Computed values

Formula	System	Theory	Shortest Bi–F separation, defect charge -3 [Å]	off-centre displacement of the Bi atom at charge -3 [Å]	Shortest Bi–Mg separation, defect charge -4 [Å]	off-centre displacement of the Bi atom at charge -4 [Å]	Shortest Bi–Mg separation, defect charge -5 [Å]	off-centre displacement of the Bi atom at charge -5 [Å]
sellaite (magnesium difluoride)	Bi_Mg center	DD-RSH-CAM	2.32	1.06	2.72	1.12	2.79	1.73